First-principles data

Ca2Au3Al4Si2 (Cmmm, #65), (110) face, thickness t = 8.1 Å
functional: MS0
electronic DOS in a window of about ±0.2 eV centered on the Fermi energy: 0.411 states/eV per atom

NiAuIn2, (11-20) film, ~8 Å thick, outermost In replaced by Sn
functional: r2SCAN
electronic DOS in a window of about ±0.2 eV centered on the Fermi energy: 0.517 states/eV per atom

Ba2In2Bi2P (C2/m, #12), (010) face, thickness t = 10.8 Å
functional: HISS
remark: doubtful
electronic DOS in a window of about ±0.2 eV centered on the Fermi energy: 0.248 states/eV per atom

CaSc2Zn9 (C2/m), (100) surface, 4.3 Å film
functional: r2SCAN
electronic DOS in a window of about ±0.2 eV centered on the Fermi energy: 0.822 states/eV per atom

MoNiB2 (P21/m, #11)
functional: PBEsol
electronic DOS in a window of about ±0.2 eV centered on the Fermi energy: 0.258 states/eV per atom

TiVRuSn (F-43m, #216), (110) face, thickness t = 6.7 Å
functional: HSE06
electronic DOS in a window of about ±0.2 eV centered on the Fermi energy: 0.170 states/eV per atom
spin polarization near the Fermi level: 91.70 %
maximum local spin moment: 2.715 Bohr magnetons

TaW5 (C2/m, #12)
functional: r2SCAN
electronic DOS in a window of about ±0.2 eV centered on the Fermi energy: 0.346 states/eV per atom

Pt2NiCuAl6 (Cm, #8), (010) face, thickness t = 4.1 Å
functional: PBEsol
remark: doubtful
electronic DOS in a window of about ±0.2 eV centered on the Fermi energy: 0.493 states/eV per atom

Pt2Ni3 (I4/mmm, #139), (101) face, thickness t = 7.9 Å
functional: HSE06
electronic DOS in a window of about ±0.2 eV centered on the Fermi energy: 0.368 states/eV per atom
spin polarization near the Fermi level: -26.74 %
maximum local spin moment: 1.218 Bohr magnetons

BaPd2SnSb (P4/nmm, #129), (100) face, thickness t = 9.3 Å
functional: r2SCAN
electronic DOS in a window of about ±0.2 eV centered on the Fermi energy: 0.639 states/eV per atom

Sr2Pt2Pd2P3 (I-4m2)
functional: r2SCAN
electronic DOS in a window of about ±0.2 eV centered on the Fermi energy: 0.353 states/eV per atom

CaCuSb (P63/mmc)
functional: r2SCAN
electronic DOS in a window of about ±0.2 eV centered on the Fermi energy: 0.126 states/eV per atom